| compound | functional | remark | effective work function (EWF) [eV] |
|---|---|---|---|
| crystalline Mo3WC4/a-HfO2 stack, interfacial oxygen 7 nm⁻² | DFT (r2SCAN) | a learned potential made the glass; this method failed its lab check | 4.671 |
| crystalline NiW/a-HfO2 stack, interfacial oxygen 4.5 nm⁻² | DFT (r2SCAN) | a learned potential made the glass; this method failed its lab check | 4.623 |